Calculated properties

Sn3Pt4PdCa2 [P-4m2] / HSE06 / computed electronic band gap: 0.00 eV